First-principles data

crystal & symmetry & method & enthalpy of formation [eV atom⁻¹] & lab value \\
\hline
Cr2VO6 & P42/mnm & r2SCAN+U & -2.2 & - \\
Be$_{2}$BPN$_{4}$ & Pmn2$_{1}$, no. 31 & DFT (r2SCAN) & -1.2 & - \\
TaBe$_{2}$C$_{2}$ & P-3m1, no. 164 & DFT (r2SCAN) & -0.4 & - \\
NaMg$_{4}$BN$_{4}$ & R-3m, no. 166 & DFT (r2SCAN) & -0.8 & - \\
MoF$_{3}$ & R-3c, no. 167 & r2SCANh & -2.7 & - \\
Ac3Cu3As4 & C2/m & r2SCAN+rVV10 & -1.0 & - \\
NaRhPtZn$_{3}$ & P6/mmm, no. 191 & DFT (r2SCAN) & -0.4 & - \\
Hf3(BO3)4 & I432 & DFT (r2SCAN) & -2.7 & - \\
Mn3Ru2RhSi3 & Amm2 & DFT (r2SCAN) & -0.6 & - \\
EuMgH4 & Cmc21 & DFT (r2SCAN) & -0.5 & - \\
Sr$_{2}$MgIrO$_{6}$ & Fm-3m, no. 225 & DFT (r2SCAN) & -2.3 & - \\
BeMnAlO4 & Imma, orthorhombic & r2SCAN+U & -2.7 & - \\
KPt$_{2}$P & P4/nmm, no. 129 & DFT (r2SCAN) & -0.5 & - \\
Mg4CoO5 & I4/m & DFT (r2SCAN) & -2.6 & - \\
Sr$_{2}$CaSnSe$_{4}$ & Cmmm, no. 65 & DFT (r2SCAN) & -1.8 & - \\
Cs$_{4}$SrSb$_{2}$ & I-42d, no. 122 & DFT-PBE & -0.5 & - \\
PbCdSe$_{2}$ & P3m1, no. 156 & r2SCAN+rVV10 & -0.7 & - \\
SrGeO$_{2}$Se & Cm, no. 8 & r2SCAN+rVV10 & -2.0 & - \\
MnReBr$_{6}$ & P-31m, no. 162 & r2SCAN+U+rVV10 & -0.7 & - \\
NaCl & P4$_{2}$/mnm, no. 136 & DFT (r2SCAN) & -2.0 & NaCl (rock salt (B1), Fm-3m): formation enthalpy -410.9 kJ/mol (298 K) \\
MoBeB2 & C2/m & DFT-PBE & -0.1 & - \\
MgCrSb & P4/nmm & r2SCAN+rVV10 & -0.3 & - \\
YMoO$_{4}$ & P-1, no. 2 & r2SCANh & -2.9 & - \\
Co$_{2}$FeSb$_{3}$O$_{12}$ & P2$_{1}$/c, no. 14 & r2SCAN+U & -1.5 & - \\
Rb2O3(ClO4) & Pmn21 & DFT (r2SCAN) & -0.7 & - \\
ordered Ba$_{0.5}$Ca$_{0.5}$Te$_{2}$ & P4/nbm, no. 125 & DFT-PBE & -1.1 & - \\
MgAg$_{4}$Ga$_{4}$ & R3c, no. 161 & DFT-PBE & 0.0 & - \\
Fe$_{6}$IrGe & R-3m, no. 166 & DFT (r2SCAN) & -0.1 & - \\
NaCo8S8 & Fm-3m, cubic & DFT (r2SCAN) & -0.5 & - \\
CaU3O10 & P1 & DFT (r2SCAN) & -3.3 & - \\
La$_{2}$Pt$_{3}$Zn$_{14}$ & R-3m, no. 166 & DFT (r2SCAN) & -0.5 & - \\
NH4VCl3 & P-3 & r2SCAN+rVV10 & -1.1 & - \\